ordered Ba0.25Ca0.75S in #65 by HSE06 hybrid DFT → density ρ 3.127 g cm⁻³, ⟨dNN⟩ 2.895 Å, lattice parameter a 8.353 Å, unit-cell edge length b 11.79 Å, c lattice constant 4.161 Å, Ba-site bond length averaged over the 6 nearest neighbours 3.055 Å
C8H6ClN in P-1 by HSE06+D3 → density ρ 1.361 g cm⁻³, ⟨dNN⟩ 1.191 Å, lattice parameter a 7.348 Å, unit-cell edge length b 7.519 Å, c lattice constant 8.129 Å, first-shell ⟨d⟩ at the Cl site 1.710 Å
CaMg3La2Ni4 in #21 by r2SCAN meta-GGA → density ρ 5.024 g cm⁻³, ⟨dNN⟩ 2.646 Å, lattice parameter a 5.886 Å, unit-cell edge length b 11.94 Å, c lattice constant 5.887 Å, Ni-site bond length averaged over the 9 nearest neighbours 2.894 Å
Ca2RhO4 in #139 by r2SCAN meta-GGA → density ρ 4.669 g cm⁻³, ⟨dNN⟩ 2.033 Å, c lattice constant 12.03 Å
Pb7Bi3O2 in #139 by DFT (PBEsol) → density ρ 10.62 g cm⁻³, ⟨dNN⟩ 2.732 Å, lattice parameter a 4.993 Å, c lattice constant 26.46 Å, first-shell ⟨d⟩ at the Pb site 3.131 Å
Zr2NbRh2 in Immm by DFT (PBEsol) → density ρ 8.669 g cm⁻³, ⟨dNN⟩ 2.645 Å, lattice parameter a 4.047 Å, unit-cell edge length b 5.537 Å, c lattice constant 8.226 Å, Rh-site bond length averaged over the 3 nearest neighbours 2.533 Å
NiGeSe2 in #129 by r²SCAN+rVV10 → density ρ 5.692 g cm⁻³, ⟨dNN⟩ 2.412 Å, lattice parameter a 4.510 Å, c lattice constant 8.297 Å, Se-site bond length averaged over the 4 nearest neighbours 2.493 Å
ordered Si0.75Sn0.25 in #225 by r2SCAN meta-GGA → density ρ 4.702 g cm⁻³, ⟨dNN⟩ 2.855 Å, lattice parameter a 6.594 Å, Si-site bond length averaged over the 8 nearest neighbours 2.855 Å
AgSn5Sb4 in #139 by r2SCAN meta-GGA → density ρ 7.056 g cm⁻³, ⟨dNN⟩ 2.993 Å, lattice parameter a 4.299 Å, c lattice constant 30.27 Å, Ag-site bond length averaged over the 6 nearest neighbours 2.989 Å
elemental chlorine in #12 by r²SCAN+D3(BJ) (remark: doubtful) → density ρ 2.095 g cm⁻³, angle between the a and c axes of the conventional cell 116.1 ° [experimental value: Cl2 (orthorhombic, Cmce): density = 2030 kg/m³]
Y8AlSb3Te4 in #166 by r2SCAN meta-GGA → density ρ 5.655 g cm⁻³, ⟨dNN⟩ 3.035 Å, lattice parameter a 8.738 Å, c lattice constant 21.50 Å, Al-site bond length averaged over the 6 nearest neighbours 2.961 Å
TaMoCo4 in #164 by r2SCAN meta-GGA → density ρ 11.28 g cm⁻³, ⟨dNN⟩ 2.466 Å, lattice parameter a 4.740 Å, c lattice constant 7.759 Å, Mo-site bond length averaged over the 16 nearest neighbours 2.799 Å
Ge4Sn2S3Se3 in #8 by DFT (PBEsol) → density ρ 5.345 g cm⁻³, ⟨dNN⟩ 2.613 Å, lattice parameter a 20.19 Å, unit-cell edge length b 3.958 Å, c lattice constant 7.126 Å, angle between the a and c axes of the conventional cell 110.0 °
InLaAu2Zn2 in C2/m by r2SCAN meta-GGA → density ρ 10.26 g cm⁻³, ⟨dNN⟩ 2.780 Å, lattice parameter a 7.810 Å, unit-cell edge length b 4.509 Å, c lattice constant 7.156 Å, angle between the a and c axes of the conventional cell 90.01 °
Fe8Pd3Pt2Ni3 in #38 by DFT (PBEsol) → density ρ 11.14 g cm⁻³, ⟨dNN⟩ 2.527 Å, lattice parameter a 2.622 Å, unit-cell edge length b 5.218 Å, c lattice constant 29.04 Å, Pd-site bond length averaged over the 12 nearest neighbours 2.622 Å
MgCd2SnSe4 in #44 by r²SCAN+rVV10 → density ρ 5.074 g cm⁻³, ⟨dNN⟩ 2.672 Å, lattice parameter a 7.371 Å, unit-cell edge length b 7.375 Å, c lattice constant 8.232 Å, Se-site bond length averaged over the 4 nearest neighbours 2.728 Å
Ti3Mg in #221 by r2SCAN meta-GGA → density ρ 3.883 g cm⁻³, ⟨dNN⟩ 2.939 Å, lattice parameter a 4.156 Å, Mg-site bond length averaged over the 12 nearest neighbours 2.939 Å
Mg3Cd4Se7 in #160 by r2SCAN meta-GGA → density ρ 4.595 g cm⁻³, ⟨dNN⟩ 2.610 Å, lattice parameter a 4.282 Å, c lattice constant 73.42 Å, Cd-site bond length averaged over the 4 nearest neighbours 2.645 Å
Ba2AuAg3Ge4 in #115 by r2SCAN meta-GGA → density ρ 7.830 g cm⁻³, ⟨dNN⟩ 2.849 Å, lattice parameter a 4.623 Å, c lattice constant 10.78 Å, first-shell ⟨d⟩ at the Ge site 2.679 Å
MoPt3Co2 in #187 by r2SCAN meta-GGA → density ρ 15.71 g cm⁻³, ⟨dNN⟩ 2.649 Å, lattice parameter a 2.749 Å, c lattice constant 12.91 Å, Pt-site bond length averaged over the 12 nearest neighbours 2.712 Å
Cu3ZnAl2 in #65 by r2SCAN meta-GGA → density ρ 6.751 g cm⁻³, ⟨dNN⟩ 2.539 Å
Pt5O8 in #216 by r2SCAN meta-GGA → density ρ 10.49 g cm⁻³, ⟨dNN⟩ 2.067 Å, lattice parameter a 8.872 Å, first-shell ⟨d⟩ at the Pt site 2.080 Å
Bi2GaS4I in #12 by DFT (PBEsol) → density ρ 5.947 g cm⁻³, ⟨dNN⟩ 2.615 Å, lattice parameter a 12.04 Å, unit-cell edge length b 3.875 Å, c lattice constant 10.02 Å, angle between the a and c axes of the conventional cell 117.5 °
YGe2 in I4/mmm by r2SCAN meta-GGA → density ρ 6.170 g cm⁻³, ⟨dNN⟩ 2.813 Å, lattice parameter a 3.561 Å, c lattice constant 9.942 Å, shortest interatomic distance involving Y 3.000 Å